When NbPd2Zn3 (P4mm) is calculated with GGA-PBEsol (remark: without LO-TO splitting), the top zone-centre optical mode is 226 1/cm. When Ti4ZnCoN2 (Amm2) (+2.4% (010) biaxial strain) is calculated with HSE, the calculated energy band gap is 0.0 eV.